DFT results

r2SCAN+rVV10 run on Fd3̄m HfMo₂(100)/Pnma CuSbS₂(100) (remark: this method failed a lab check: work of separation) finished: work of separation = 3.33 J/m²
r2SCAN+rVV10 run on I4₁/amd Zr₉S₂(110)/Fm3̄m PrH₂(110) finished: work of separation = 2.09 J/m², shortest distance across = 2.04 Å, contact potential = 1.65 eV
r2SCAN+rVV10 run on P63/mmc V2AlC(0001) on P63mc ZnO(11-20) (remark: this method failed a lab check: work of separation) finished: work of separation = 3.89 J/m²
r2SCAN+rVV10 run on R-3m Bi(0001) on Pnma SnS(100) (remark: this method failed a lab check: work of separation) finished: work of separation = 0.38 J/m²